First-principles data

ScHf₂Si₂ in P4/mbm, (1 0 0) slab, 3.5 Å film | DFT-r2SCAN | ⟨dNN⟩: 2.596 angstrom | geometric slab thickness excluding atomic radii: 2.151 angstrom | shortest nearest-neighbor distance: 2.413 angstrom
Zr₄CoNi in I422, neutral Zr monovacancy (V_Zr), 24-atom cell, from the pure elements | DFT (LDA) (remark: doubtful: it includes the strain energy of another functional's geometry) | ΔEf: 3.22 eV
Ir in P6₃/mmc, (0001) slab, 15.5 Å film | PET-MAD-S 1.6 (machine-learned potential) | surface energy: 2.61 J m⁻²
Ba₆Zn₃InGe₄ in C2 | DFT-PBEsol | N(E) within ~0.4 eV of EF: 0.632 states/eV per atom | E_mix (ref. Ba₃Zn₂Ge₂ and Ba₃In₂Ge₂, both Immm): 4.888 meV per atom
ordered Sc₀.₆₂₅Al₀.₃₇₅N in R-3m, As substitutional on N (As_N) (site 3 of 4), 3.12% As | DFT-r2SCAN | length of lattice vector a: 3.096 angstrom | c-axis length: 60.46 angstrom | mean dopant-site bond length (CN = 6): 2.400 angstrom | ΔV_atom/V_atom: 2.480 %
K₂MnCl₄Br₂ in I4/mmm, (1 0 1) slab, 5.7 Å film | HISS (remark: doubtful: it includes the strain energy of another functional's geometry) | surface energy: 0.06 J m⁻²
stannite Cu₂ZnSnSe₄, Mo substitutional on Sn (Mo_Sn), 1 in 5 | DFT-HSE06 | computed largest spacing between adjacent energy levels near the Fermi level: 0.941 eV | computed energy separation between the highest filled and lowest empty states: 0.941 eV | M_tot per cell: 2 Bohr magnetons | highest spin magnetic moment among all atomic sites: 1.550 Bohr magnetons [experiment: undoped Cu2ZnSnSe4 (tetragonal, I-4): band gap = 1.0 eV]
Rb₃WO₃F₃ in R3, As substitutional on O (As_O), 1 in 9 | DFT-PBEsol | M_tot per cell: 1 Bohr magnetons | highest spin magnetic moment among all atomic sites: 0.434 Bohr magnetons
BaCa2La3Ge3Sn3 in C2 | DFT-r2SCAN | crystallographic density Dx: 5.572 g/cm3 | ⟨dNN⟩: 3.008 angstrom | length of lattice vector a: 9.838 angstrom | cell length b: 11.65 angstrom | c-axis length: 6.439 angstrom | lattice angle β of the conventional cell: 102.6 deg
TiAuZnGa in Pmmm, neutral Zn-on-Ga antisite defect (Zn_Ga), 32-atom cell | DFT-r2SCAN | N(E) within ~0.4 eV of EF: 0.588 states/eV per atom
Pd₁₃Ni₂ in P-1, (0 1 0) slab, 12.6 Å film | DFT-HSE06 | computed band gap: 0.00 eV
Ru₂RhCo₃ in P3m1 | DFT-HSE06 (remark: doubtful: it includes the strain energy of another functional's geometry) | formation energy from the elements: 0.01 eV/atom